Computed values

According to PBE, a SrSiN2(010) slab in P2_1/c (3.6 Å thick) has an electron affinity of 1.7 eV.
At the r2SCAN level, a neutral thorium-on-platinum antisite defect (Th_{Pt}) (4-fold site) in ThPt2Si2 in P4/nmm (30-atom supercell, elemental reference states) shows a formation energy of 4.2 eV.
According to PBE, a phenacite-type Ge3N4(0001) slab (4.6 Å thick) (remark: doubtful: it includes the strain energy of another functional's geometry) has a surface energy of 2.0 J/m².
According to r2SCAN+D3(BJ)-ATM, a neutral O vacancy (site 2 of 4) in Mg2CdZnO4 in Pmm2 (32-atom cell) has a calculated widest gap near the Fermi level of 2.434 eV and a calculated gap between filled and empty levels of 2.434 eV.